With DFT (r2SCAN), we obtain for substitutional Fe on the Ga site at the Ga-core 90° Shockley partial in GaAs (gallium arsenide) in F-43m, #216 (Burgers vector 1/6⟨112⟩, line along ⟨110⟩, glide plane (111), core structure: glide set, with the double-period reconstruction, one defect per 16.0 Å of line) (remark: not checked against measurements) a 0/-1 charge-state transition energy in the bulk crystal, away from the dislocation, referenced to the bulk valence band edge of 0.48 eV.

With DFT (r2SCAN), we obtain for tungsten interstitial at the 90° Shockley partial in Si in Fd-3m, #227 (Burgers vector 1/6⟨112⟩, line along ⟨110⟩, glide plane (111), core structure: glide set, with the double-period reconstruction, one defect per 15.4 Å of line) (remark: not checked against measurements) a (+1/0) transition level above the bulk valence band maximum for the defect at the dislocation core of 0.11 eV and a +1/0 charge-state transition energy in the bulk crystal, away from the dislocation, referenced to the bulk valence band edge of 0.12 eV.